Computed values

## InCoIrHf (space group #216)
GGA-PBEsol results
remark: without LO-TO splitting
highest Γ-point phonon frequency: 186 cm⁻¹

## Bi3Pd2Sr2 (space group #12)
GGA-PBEsol results
remark: without LO-TO splitting
highest Γ-point phonon frequency: 127 cm⁻¹

## CoLaSr (space group #63)
GGA-PBEsol results
remark: without LO-TO splitting
highest Γ-point phonon frequency: 186 cm⁻¹

## GaMnMg2N4 (space group #31)
PET-OMat-S (machine-learned potential) results
remark: without LO-TO splitting
highest Γ-point phonon frequency: 714 cm⁻¹

## TiZr2HfN4 (space group #12)
GGA-PBEsol results
remark: without LO-TO splitting
highest Γ-point phonon frequency: 574 cm⁻¹

## Cu3Ag7 (space group #38)
PET-OMAD-S (machine-learned potential) results
remark: without LO-TO splitting
highest Γ-point phonon frequency: 209 cm⁻¹

## Pt2IrY3Mg3 (space group #189)
GGA-PBEsol results
remark: without LO-TO splitting
highest Γ-point phonon frequency: 308 cm⁻¹

## SrAgZnSi2 (space group I-4m2)
MACE-MPA-0 (machine-learned potential) results
remark: without LO-TO splitting
highest Γ-point phonon frequency: 389 cm⁻¹

## LiRuO3 (space group Pnma)
GGA-PBEsol results
remark: without LO-TO splitting
highest Γ-point phonon frequency: 686 cm⁻¹

## Ti3Hf3Ge2Si (space group #189)
PET-OMat-S (machine-learned potential) results
remark: without LO-TO splitting
highest Γ-point phonon frequency: 443 cm⁻¹

## Zr4Mg3 (space group #139)
EAM (force field) results
remark: without LO-TO splitting
highest Γ-point phonon frequency: 293 cm⁻¹

## NiPd2 (space group #139)
MACE-MPA-0 (machine-learned potential) results
remark: without LO-TO splitting
highest Γ-point phonon frequency: 219 cm⁻¹

## Hf2AlN MAX phase (space group P63/mmc)
PET-OMat-S (machine-learned potential) results
remark: without LO-TO splitting
highest Γ-point phonon frequency: 526 cm⁻¹

## Bi2Rh2Sr (space group #11)
PET-OMAD-S (machine-learned potential) results
remark: without LO-TO splitting
highest Γ-point phonon frequency: 183 cm⁻¹

## Ca2SrO3 (space group #164)
LDA results
remark: without LO-TO splitting
highest Γ-point phonon frequency: 510 cm⁻¹

## NiPtSb4 (space group #10)
GGA-PBEsol results
remark: without LO-TO splitting
highest Γ-point phonon frequency: 250 cm⁻¹

## GaMgAs (space group #5)
GGA-PBEsol results
remark: without LO-TO splitting
highest Γ-point phonon frequency: 294 cm⁻¹

## GdRhSi (space group Pnma)
GGA-PBEsol results
remark: without LO-TO splitting
highest Γ-point phonon frequency: 346 cm⁻¹

## YTi6Sn4 (space group R-3m)
GGA-PBEsol results
remark: without LO-TO splitting
highest Γ-point phonon frequency: 256 cm⁻¹

## Co2ZnGe (space group P4/mmm)
GGA-PBEsol results
remark: without LO-TO splitting
highest Γ-point phonon frequency: 259 cm⁻¹

## Sn3In8 (space group #12)
GGA-PBEsol results
remark: without LO-TO splitting
highest Γ-point phonon frequency: 105 cm⁻¹

## Hf8Al (space group I4/mmm)
PET-OMat-S (machine-learned potential) results
remark: without LO-TO splitting
highest Γ-point phonon frequency: 241 cm⁻¹

## W2Ti2CN (space group #119)
GGA-PBEsol results
remark: without LO-TO splitting
highest Γ-point phonon frequency: 706 cm⁻¹

## AlZn3Sc2 (space group #194)
GGA-PBEsol results
remark: without LO-TO splitting
highest Γ-point phonon frequency: 333 cm⁻¹

## CdPb2Te3 (space group #71)
GGA-PBEsol results
remark: without LO-TO splitting
highest Γ-point phonon frequency: 114 cm⁻¹

## PtMo2Ti3 (space group #123)
GGA-PBEsol results
remark: without LO-TO splitting
highest Γ-point phonon frequency: 294 cm⁻¹

## TaCrC2 (space group #123)
GGA-PBEsol results
remark: without LO-TO splitting
highest Γ-point phonon frequency: 674 cm⁻¹

## Sr2NiCu (space group P63/mmc)
PET-OMat-S (machine-learned potential) results
remark: without LO-TO splitting
highest Γ-point phonon frequency: 200 cm⁻¹

## RhNb4Ta3 (space group #123)
PET-OMat-S (machine-learned potential) results
remark: without LO-TO splitting
highest Γ-point phonon frequency: 214 cm⁻¹

## SnCuPt4 (space group #12)
GGA-PBEsol results
remark: without LO-TO splitting
highest Γ-point phonon frequency: 212 cm⁻¹

## CuMoTi (space group #129)
MACE-MPA-0 (machine-learned potential) results
remark: without LO-TO splitting
highest Γ-point phonon frequency: 249 cm⁻¹

## InPd3 (space group #194)
GGA-PBEsol results
remark: without LO-TO splitting
highest Γ-point phonon frequency: 213 cm⁻¹